- clean W(110), reaction [CH2O]* + Ru(EtCp)2 → EtCp* + [CH2O]Ru(EtCp)* (Ru(EtCp)2 = bis(ethylcyclopentadienyl)ruthenium) at a full inhibitor layer of trimethoxy(propyl)silane (bound by Si(nPr)(OMe)3 → SiC5H13O2* + CH2O* + ½ H2; 2.0 per nm²), lateral cell area 1.48 nm², under 10 Pa of gas: transition-state theory on r2SCAN+rVV10 (remark: not checked against measurements; from a constrained structure, not a true saddle; with estimated vibrations) log10 of the pre-exponential factor for the reaction from the adsorbed state in s⁻¹ at 250 °C 12.6, log10 of the rate constant from the adsorbed state in s⁻¹ at 250 °C -40.0
- bare Cu(111), reaction Ru(EtCp)2 → Ru(EtCp)* + EtCp* (Ru(EtCp)2 = bis(ethylcyclopentadienyl)ruthenium) at a full inhibitor layer of trichloro(propyl)silane (bound by Si(nPr)Cl3 → SiC3H7Cl2* + Cl*; 2.0 per nm²), 1.48 nm² cell, gas at 10 Pa: transition-state theory on r2SCAN+rVV10 (remark: not checked against measurements; a surface atom is drawn up, over an unknown barrier; from a constrained structure, not a true saddle; the inhibitors move aside, over an unknown barrier; with estimated vibrations) log10 of the pre-exponential factor for the reaction from the adsorbed state in s⁻¹ at 250 °C 13.9, log10 of the rate constant from the adsorbed state in s⁻¹ at 250 °C -12.0
- β-Si3N4(0001) with 6.0 OH and 6.0 NH per nm², reaction O-H* + RuCpEt(CO)2 → O-RuEt(CO)2* + CpH (RuCpEt(CO)2 = dicarbonyl(cyclopentadienyl)(ethyl)ruthenium), 1.50 nm² cell, gas at 10 Pa: transition-state theory on r2SCAN+rVV10 (remark: this method missed its lab check on sticking probabilities; the slab has a lower form; with estimated vibrations) log10 of the pre-exponential factor for the reaction from the adsorbed state in s⁻¹ at 250 °C 12.2, log10 of the rate constant from the adsorbed state in s⁻¹ at 250 °C -2.4
- bare TiN(100), reaction [C2H6N]* + Ru(C6H6)(chd) → [C2H6N]Ru(C6H6)* + chd (Ru(C6H6)(chd) = (benzene)(1,3-cyclohexadiene)ruthenium) at a full inhibitor layer of bis(dimethylamino)dimethylsilane (bound by SiMe2(NMe2)2 → SiC4H12N* + C2H6N*; 1.1 per nm²), less one molecule per cell,, 1.78 nm² cell, gas at 10 Pa: transition-state theory on r2SCAN+rVV10 (remark: not checked against measurements; from a constrained structure, not a true saddle; its electronic state is in doubt; with estimated vibrations) log10 of the pre-exponential factor for the reaction from the adsorbed state in s⁻¹ at 250 °C 13.0, log10 of the rate constant from the adsorbed state in s⁻¹ at 250 °C -24.3
- amorphous HfO₂ with 6.7 OH/nm², reaction [C6H6N]* + HfCl4 → Cl* + [C6H6N]HfCl3 at a full inhibitor layer of aniline (bound by aniline + OH* → C6H6N* + H2O; 4.2 per nm²), less one molecule per cell,, lateral cell area 1.19 nm², under 10 Pa of gas: transition-state theory on r2SCAN+rVV10 (remark: not checked against measurements; from a constrained structure, not a true saddle; one patch of a glass that a learned potential made; the products lie above the transition state; with estimated vibrations) log10 of the pre-exponential factor for the reaction from the adsorbed state in s⁻¹ at 250 °C 13.1, log10 of the rate constant from the adsorbed state in s⁻¹ at 250 °C 6.8
- methylated amorphous SiO2 (a model of SiOCH), with 2.8 Si-CH3 and 1.4 OH per nm², carrying the product of C-H* + RuO4 → C-(RuO4·H)*, reaction RuO2(OH)(μ-O)* + H2 → RuHO2(μ-O)* + H2O, lateral cell area 1.45 nm², under 10 Pa of gas: transition-state theory on r2SCAN+rVV10 (remark: not checked against measurements; one patch of a glass that a learned potential made; the slab may have a lower form; with estimated vibrations) log10 of the pre-exponential factor for the reaction from the adsorbed state in s⁻¹ at 250 °C 10.8, log10 of the rate constant from the adsorbed state in s⁻¹ at 250 °C -1.9
- clean NiAl(110), reaction Hf(NMe2)4 → Hf(NMe2)3* + NMe2* (Hf(NMe2)4 = tetrakis(dimethylamido)hafnium), lateral cell area 0.92 nm², under 10 Pa of gas: transition-state theory on r2SCAN+rVV10 (remark: this method missed its lab check on sticking probabilities; crowded by its periodic images; the saddle may be that of another motion) log10 of the pre-exponential factor for the reaction from the adsorbed state in s⁻¹ at 250 °C 12.9, log10 of the rate constant from the adsorbed state in s⁻¹ at 250 °C 6.5
- clean Ru(0001), reaction HfCl4 → HfCl3* + Cl* at a full inhibitor layer of HCOOH (bound by HCOOH → CHO2* + ½ H2; 7.6 per nm²), lateral cell area 1.57 nm², under 10 Pa of gas: transition-state theory on r2SCAN+rVV10 (remark: not checked against measurements; from a constrained structure, not a true saddle; the inhibitors move aside, over an unknown barrier; with estimated vibrations) log10 of the pre-exponential factor for the reaction from the adsorbed state in s⁻¹ at 250 °C 13.1, log10 of the rate constant from the adsorbed state in s⁻¹ at 250 °C -0.2